Computed values

With HSE, we obtain for the (110) surface of Cu2Ga2Se3S (C2) (ending in Cu over Se, from the bulk band edges) an ionisation energy of 5.7 eV.